When Cl1 F1 Lu2 O6 S2 [Pm] is calculated with r²SCAN, the average volume per atom is 18 A^3/atom.